{"formula": "Al5Rh2Y", "sg": "Immm, No. 71", "xc": "r2SCAN", "mean Bader charge (Y) [e]": 1.73, "mean Bader charge (Rh) [e]": -4.16, "mean Bader charge (Al) [e]": 1.32}